Computed values

DFT (PBE) predicts that BiNb2SbS4 (P-3m1) (-1% biaxial strain in the (0001) plane) has an atomic volume of 21.3 Å³ per atom. DFT (PBEsol) gives LaCuOTe (P4/nmm) an atomic volume of 19.6 Å³ per atom.